- B2 GaCo (space group Pm3̄m, #221), (110) facet, 16.3 Å slab: PBEsol (remark: doubtful: it includes the strain energy of another functional's geometry) surface energy 1.75 J/m2
- zinc-blende BP (space group F4̄3m, #216), (110) facet, 4.8 Å slab: PET-OMAD-S (machine-learned potential) surface energy 2.22 J/m2
- GaAs (space group R3̄m, #166), (0001) facet, 20.0 Å slab: PBEsol+D3 (remark: doubtful: it includes the strain energy of another functional's geometry) surface energy 1.45 J/m2; vs experimental value: GaAs (zinc-blende, F-43m): surface energy = 0.86 J/m² ((110) face)
- D022 TiAl₃, (100) facet, 9.5 Å slab: EAM (force field) surface energy 0.96 J/m2
- VSi (space group Amm2), (010) surface, 10.5 Å film: PBEsol (remark: doubtful: it includes the strain energy of another functional's geometry) surface energy 2.38 J/m2
- ZrCo₆Ge₆ (space group P6/mmm, #191), (101̄1) facet, 7.6 Å slab: SevenNet-l3i5 (machine-learned potential) surface energy 1.27 J/m2
- HfSi₂C₃ (space group Cmc2₁, #36), (110) facet, 5.0 Å slab: PET-OMat-S+D3(BJ) (machine-learned potential) surface energy 2.33 J/m2
- MnFe (space group P4/mmm), (101) surface, 9.9 Å film: PBEsol (remark: doubtful) surface energy 3.06 J/m2